## aqueous conversion of [Cu(C3H3NS)(H2O)5]²⁺ (octahedral, doublet, ligand bound by 1 ring N) to [Cu(C3H3NS)(H2O)3]²⁺ (square planar, doublet, ligand bound by 1 ring N), balanced by liquid water; ligand, in any protonation state: thiazole
ωB97M-V/SMD//B3LYP-D4 with no outer waters results
remark: not checked against measurements
standard Gibbs energy change at 25 °C: 27.0 kJ/mol

## Int2 (Si(OH)₂F-OSiH₃ + H₂SO₄, Si–O cleavage, SiO₂ cluster model, aq.), 3 further explicit waters, etchant at 1 mol/L, its parts already together, associative path; at this point: adduct
ωB97M-V/SMD//B3LYP-D4 results
Si-O Wiberg bond order (bond to the leaving group): 0.37
intrinsic atomic orbital charge on the central Si: 1.94 e
intrinsic atomic orbital charge on the leaving O: -0.83 e

## bare (110) face of molybdenum, TaCl5 adsorbed on a full inhibitor layer of aniline (bound by aniline → C6H6N* + ½ H2; 2.6 per nm²), 1.54 nm² cell
r²SCAN+rVV10 results
remark: not checked against measurements
molecular adsorption energy (negative if bound): -1.09 eV

## gaseous ZnH(hmds), name: (bis(trimethylsilyl)amido)hydridozinc
PBE0-D3(BJ)//ωB97X-D3(BJ) results
remark: not checked against measurements
vertical ionization energy: 8.23 eV
adiabatic ionization energy: 7.85 eV

## the gas-phase dissociative ionization e⁻ + CF3CH=CHF → CF3CHCH + F⁺ + 2 e⁻, parent molecule: (E)-1,3,3,3-tetrafluoropropene
CCSD(T)//ωB97X-D3(BJ) results
thermochemical threshold energy at 0 K: 22.62 eV

## Si–O bond cleavage in Si(OSiH₃)(OH)₂-OSiH₃ (a cluster model of SiO₂) by HF in aqueous solution, 3 further explicit waters, etchant at 1 mol/L, associative path
ωB97M-V/SMD//B3LYP-D4 results
remark: this method missed its lab check
electronic energy of the product complex relative to the separated reactants: -50.9 kJ/mol

## 3C-silicon carbide, arsenic replacing carbon
r²SCAN results
distance from the As atom to its nearest neighbour, Si (charge +1): 2.18 Å
displacement of the As atom from the lattice site (charge +1): 0.00 Å

## the first intermediate in the aqueous cleavage of the Si-N bond of Si(NH2)2(OH)-NH2 (a cluster model of silicon nitride) by water (helped by H3PO4), 3 further explicit waters, etchant at 1 mol/L, associative path; at this point: adduct
B3LYP-D4/C-PCM results
Si-N distance (bond to the leaving group): 1.965 Å

## amorphous In-Ga-Zn oxide (In:Ga:Zn = 1:3:6), O atom (bonded to 2 In and 1 Zn; 2.43 Å from the defect) at an O vacancy holding one H (charge -1; as H on metal; the missing O was bonded to 2 In, 1 Ga and 1 Zn; nearest metals In at 2.0 Å, Zn at 2.0 Å, Ga at 2.5 Å, In at 2.6 Å and Zn at 3.1 Å)
HSE06 on r²SCAN geometries results
remark: such values missed their lab check; a learned potential made the glass; the structure isn't a minimum in HSE06; metals trap two of the electrons, and in HSE06 such forms are almost never as stable as charge +1; includes a lasting rearrangement of the glass
quadrupole coupling C_Q of ¹⁷O: 3.55 MHz

## Si3Ge (P-4m2) with In on 6.25% of the Ge sites (7.5×10²⁰ cm⁻³), ordered alloy, periodic array of neutral dopants, at the undoped r2SCAN lattice, no spin-orbit coupling
HSE06 on r²SCAN geometries results
remark: this method missed its lab check
optical effective mass (undoped host with as many holes in rigid bands): 0.348 m_e
unscreened plasma energy (undoped host with as many holes in rigid bands): 1.73 eV

## copper dialuminide (CuAl₂) in I4/mcm, iridium replacing copper
GGA-PBEsol results
remark: not checked against measurements
formation energy relative to that of Ir's most stable site (extreme Cu-rich limit, where a native defect costs no energy): 0.00 eV
formation energy relative to that of Ir's most stable site (extreme Al-rich limit, where a native defect costs no energy): 0.00 eV
formation energy relative to that of Ir's most stable site (chemical potentials midway between their two extremes): 0.00 eV

## gas-phase reaction Ti(NHtBu)4 → Ti(NH2)(NHtBu)3 + Me2C=CH2
PBE0-D3(BJ) results
magnitude of the transition state's imaginary frequency: 1170 cm-1
C-H distance in the transition state (breaking bond): 1.629 Å
N-C distance in the transition state (breaking bond): 1.550 Å
N-H distance in the transition state (forming bond): 1.165 Å